Simulation summary

Sn6Cu5Au (P-3m1), under uniaxial strain of +0.75% in the [0001] direction; PBEsol; volume 19 Å³/atom
Sn2S2SeTe (P3m1); PBE+D3(BJ); volume 25 Å³/atom
MoW2O9 (Cmmm), biaxial ε∥ = -1.6%, (001) plane; PET-OMAD-S (machine-learned potential); volume 15 Å³/atom
AlMo2WN4 (Cm), biaxial ε∥ = +2.25%, (001) plane; MACE-MPA-0 (machine-learned potential); volume 12 Å³/atom